{"formula": "Ge", "sg": "Fd-3m", "case": "fully relaxed (001)[110] shear deformation", "xc": "DFT-r2SCAN", "interatomic distance of the Ge-Ge neighbours stretched most by the load at 0% strain in shear [Å]": 2.460, "interatomic distance of the Ge-Ge neighbours stretched most by the load at 1.4% strain in shear [Å]": 2.468, "interatomic distance of the Ge-Ge neighbours stretched most by the load at 3.5% strain in shear [Å]": 2.481, "interatomic distance of the Ge-Ge neighbours stretched most by the load at 7% strain in shear [Å]": 2.505, "interatomic distance of the Ge-Ge neighbours stretched most by the load at 10.5% strain in shear [Å]": 2.530, "interatomic distance of the Ge-Ge neighbours stretched most by the load at 14% strain in shear [Å]": 2.554}